r2SCAN predicts that a slab model of the (001) surface of Zn₂Rh₄Sr₃ (ca. 8 Å thick, in the ordered crystal's own setting, outermost Rh sites occupied by Ir) has a DOS spin polarization near EF of -34.53 % and a maximum site-projected spin moment of 0.438 μB.

optPBE-vdW predicts that an aluminum atom occupying a gallium lattice site in cubic Ga₂Ti₆C (Fm-3m) (1 of 8 replaced) (remark: doubtful: the average over energy may be far from the value at the Fermi level itself, and can even change the other way) has a DOS spin polarization near EF of -3.09 %.

r2SCAN gives a neutral N interstitial in LaCoNi (P-6m2) (24-atom cell) a DOS spin polarization near EF of -43.28 %, a net μ_spin per cell of 12.29 μB and a maximum site-projected spin moment of 1.760 μB.

PBEsol predicts that the (100) surface of tetragonal MnSc₂Ge₂ (P4/mbm) (6.5 Å thick film) (remark: not the ground state; doubtful) has a DOS spin polarization near EF of -38.93 %.

HSE06 gives the (100) surface of tetragonal MnPdCaGe₂ (I-4m2) (8.3 Å thick film) (remark: doubtful) a DOS spin polarization near EF of 10.16 %.

PBEsol predicts that an aluminum atom occupying an iron lattice site in trigonal diiron nitride (P-31m) (dopant: Al, 16.7%) has a DOS spin polarization near EF of -27.41 %, a net μ_spin per cell of 3.601 μB and a maximum site-projected spin moment of 1.217 μB.

PBEsol predicts that a gold atom occupying a copper lattice site (5-fold site) in tetragonal Cu₃MnSr₂As₄ (P-4m2) (dopant: Au, 6.67%) (remark: not the ground state) has a DOS spin polarization near EF of -15.59 %, a net μ_spin per cell of 21.6 μB and a maximum site-projected spin moment of 3.723 μB.

r2SCAN predicts that the (111) surface of cubic Sn₃U (Pm-3m) (10.5 Å thick film) (remark: not the ground state; doubtful) has a DOS spin polarization near EF of -2.54 % and a maximum site-projected spin moment of 2.468 μB.